First-principles data

triclinic LaBN2 [No. 2], (010)-plane biaxial strain: +3%, cell clamped out of plane
functional: PBEsol
E_strain: 21.92 meV per atom
mean biaxial stress (tension positive): 9.049 GPa

8H-ZnS, -1% (0001) biaxial strain
functional: Stillinger-Weber (force field)
E_strain: 1.405 meV per atom
mean biaxial stress (tension positive): -1.221 GPa

monoclinic Cd3In2SnO8 [No. 8], -0.8% (010) biaxial strain
functional: SevenNet-l3i5+D3(BJ) (machine-learned potential)
E_strain: 0.800 meV per atom
mean biaxial stress (tension positive): -1.104 GPa

tetragonal ZrOS [No. 129], +2% (001) biaxial strain
functional: r2SCAN
E_strain: 10.90 meV per atom
mean biaxial stress (tension positive): 6.136 GPa

BaSrHf2O6 [P4/mmm], +2% biaxial strain in the (001) plane, other dimensions held
functional: PBE
E_strain: 13.08 meV per atom
mean biaxial stress (tension positive): 7.183 GPa

trigonal ordered In0.5Al0.5N [No. 156], +2% (11-20) biaxial strain
functional: PBE
E_strain: 9.940 meV per atom
mean biaxial stress (tension positive): 5.869 GPa

Mg5ZnO6 [P2/m], -3.6% uniaxial strain along [001], other dimensions held
functional: SevenNet-l3i5 (machine-learned potential)
E_strain: 11.50 meV per atom
σ_uniaxial (tensile > 0): -10.74 GPa

Al8As7Sb [Pm], +2% biaxial strain in the (001) plane, other dimensions held
functional: PET-OMat-S (machine-learned potential)
E_strain: 8.873 meV per atom
mean biaxial stress (tension positive): 2.779 GPa

trigonal FePtNi [No. 156], +1% (0001) biaxial strain
functional: EAM (force field)
E_strain: 2.372 meV per atom
mean biaxial stress (tension positive): 3.083 GPa

trigonal WSSe [No. 164], -1% (0001) biaxial strain
functional: PBE+D3(BJ)
E_strain: 3.365 meV per atom
mean biaxial stress (tension positive): -2.777 GPa

HfTi4N5 [R-3m], +2% biaxial strain in the (0001) plane, other dimensions held
functional: PET-OMAD-S (machine-learned potential)
E_strain: 13.32 meV per atom
mean biaxial stress (tension positive): 10.46 GPa

rhombohedral La2ScAlO6 [No. 148], -2% (0001) biaxial strain
functional: PBEsol
E_strain: 11.86 meV per atom
mean biaxial stress (tension positive): -7.810 GPa